PBEsol ΔSCF on HSE06 geometries run on HfO2 on Si(001), added P atom (bonded to 1 O at 1.66 Å and 2 Si at 2.32 to 2.33 Å; 0.4 Å into the Si from the interface) at a Si dangling bond (backed by two Si and one O) with P in place of the Si (charge 0; 0.4 Å into the Si from the interface) in a stack (remark: atoms' shifts narrowly missed their lab check; one small model of the interface) finished: core-level P 2p3/2 binding energy (from the valence band maximum of Si, calibrated to one measured line) = 130.08 eV
HSE06 ΔSCF run on SiO₂ on the {0001} faces of 4H-SiC, added P atom (bonded to 3 C at 1.89 to 1.91 Å; 0.6 Å into the 4H-SiC from the interface at the Si face (0001) of 4H-SiC) at a Si dangling bond (backed by three C) with P in place of the Si (charge 0; 0.6 Å into the 4H-SiC from the interface at the Si face (0001) of 4H-SiC) in a stack (remark: atoms' shifts narrowly missed their lab check; one small model of the interface) finished: core-level P 2p3/2 binding energy (from the valence band maximum of 4H-SiC, calibrated to one measured line) = 128.49 eV
RPBE ΔSCF on r²SCAN+rVV10 geometries run on clean TiN(100), P atom (in C4H10O3P; bonded to 3 O and C) of reacted BuPO3H2 (split into C4H10O3P (on Ti) and H (on Ti)), surface coverage 0.56 nm⁻² (remark: its lab check passed, but had no case like this; other products may be lower; the hole is probably overscreened in this small cell) finished: core-level P 2p3/2 binding energy (from the Fermi level, calibrated to one measured line) = 133.30 eV
PBEsol ΔSCF on r²SCAN+rVV10 geometries run on bare a-Al₂O₃, P atom (bonded to 3 H, and to Al of the surface) of intact adsorbed PH3, surface coverage 0.90 nm⁻² (remark: its lab check passed, but had no case like this; one small patch, and a learned potential made the glass) finished: core-level P 2p3/2 binding energy (from the vacuum level of the adsorbate-free surface, calibrated to one measured line) = 137.84 eV